{"formula": "Ni3Sn4 intermetallic", "sg": "C2/m", "case": "(001) surface plane, t_film = 15.0 Å", "xc": "PBEsol", "work function [eV]": 4.38}
{"formula": "MoGeSi(010)", "sg": "Cmmm", "case": "t_film = 4.0 Å", "xc": "PBE", "work function [eV]": 4.47}
{"formula": "C14 TaCo2", "sg": "P63/mmc", "case": "(10-10) surface, 12.4 Å film", "xc": "PBE", "work function [eV]": 4.30}
{"formula": "RuSn2 intermetallic", "sg": "I4/mcm", "case": "(101) surface plane, t_film = 8.5 Å", "xc": "PBEsol", "work function [eV]": 4.50}
{"formula": "TaV4 intermetallic", "sg": "C2/m", "case": "(110) surface plane, t_film = 4.1 Å", "xc": "PBEsol", "work function [eV]": 4.32}
{"formula": "SrGeTeS6(11-20)", "sg": "P312", "case": "t_film = 9.5 Å", "xc": "PBEsol", "remark": "doubtful: the cells may differ in a second way, such as a distortion that only some of them made, so their differences needn't come from the stated change", "work function [eV]": 5.48}
{"formula": "B20 manganese monosilicide(001)", "sg": "P2_13", "case": "t_film = 4.5 Å", "xc": "PBE", "work function [eV]": 4.43}
{"formula": "Si2CGe(11-20)", "sg": "R3m", "case": "t_film = 8.4 Å", "xc": "r2SCAN", "work function [eV]": 4.50}
{"formula": "PtAu intermetallic", "sg": "P4/mmm", "case": "(101) surface plane, t_film = 9.1 Å", "xc": "PBE", "work function [eV]": 5.18}
{"formula": "Cd3In", "sg": "R-3m", "case": "(10-10) surface, 3.9 Å film", "xc": "PBE", "work function [eV]": 3.83}
{"formula": "ordered MoS1.5Se0.5", "case": "phosphorus incorporated on the sulfur sublattice (P_S) (site 2 of 3) in a sheet, doped with 16.7% phosphorus", "xc": "revTPSS", "remark": "doubtful", "work function [eV]": 5.72}
{"formula": "CaGa2 intermetallic", "case": "(10-10) surface slab, ca. 8 Å thick, outermost gallium exchanged for aluminum", "xc": "LDA", "work function [eV]": 4.50}
{"formula": "Ni3Sn-type InTi3(0001)", "case": "t_film = 7.1 Å", "xc": "PBE", "work function [eV]": 4.17}
{"formula": "tungsten ditelluride", "case": "niobium incorporated on the tungsten sublattice (Nb_W) in a sheet, doped with 25% niobium", "xc": "PBE", "work function [eV]": 4.62}
{"formula": "Ag2GaSn", "sg": "P-6m2", "case": "(11-20) surface, 6.5 Å film", "xc": "r2SCAN", "work function [eV]": 4.34}
{"formula": "hafnium cobalt nickel silicide HfCoNiSi2", "sg": "I-4m2", "case": "(100) surface plane, t_film = 7.5 Å", "xc": "PBE", "work function [eV]": 4.44}
{"formula": "PdNi3", "sg": "Pmmm", "case": "(110) surface, 8.3 Å film", "xc": "PBEsol", "work function [eV]": 5.19}
{"formula": "MgAg2La intermetallic", "sg": "Fm-3m", "case": "(110) surface plane, t_film = 10.1 Å", "xc": "PBE", "work function [eV]": 2.74}
{"formula": "ruthenium palladium silicide RuPdSi4", "sg": "R-3m", "case": "(11-20) surface plane, t_film = 8.1 Å", "xc": "PBE", "work function [eV]": 4.62}
{"formula": "MnCoPd2", "sg": "Pmmm", "case": "(110) surface, 4.4 Å film", "xc": "PBE", "work function [eV]": 4.75}
{"formula": "NiPt", "sg": "R-3m", "case": "(10-10) surface, 3.8 Å film", "xc": "LDA", "work function [eV]": 5.62}
{"formula": "fcc tin(111)", "case": "t_film = 16.4 Å", "xc": "PBE", "work function [eV]": 4.08, "experimental value": "Sn (I41/amd): work function 4.4 eV (clean surface in vacuum)"}
{"formula": "Cu2NiSn intermetallic", "sg": "P2_1/m", "case": "(010) surface plane, t_film = 8.6 Å", "xc": "AM05", "work function [eV]": 4.50}
{"formula": "orthorhombic indium monosulfide(010)", "case": "t_film = 5.3 Å", "xc": "LDA", "work function [eV]": 4.74}